Calculated properties

Q: What does DFT (r2SCAN) give for Y₅ZrPt₆ in Immm?
A: The real permittivity ε′ at 633 nm is -3.0 and the imaginary part of the dielectric constant at a wavelength of 633 nm is 12.